First-principles data

## Y2Hf2O5Se2 (space group I4/mmm)
r²SCAN results
hole effective mass mh* in the (001) plane: 0.49 m0

## BaSrOTe (space group Cmcm)
r²SCAN+rVV10 results
a-axis hole mass mh,a: 0.22 m0
mh* along c: 1.7 m0
hole mass along the b-axis: 1.8 m0

## KBaSbO4 (space group I4mm)
r²SCAN results
hole effective mass mh* in the (001) plane: 3.6 m0
mh* along c: 2.9 m0

## C15H14O5 (space group P21)
r²SCAN+rVV10 results
hole mass along the b-axis: 14 m0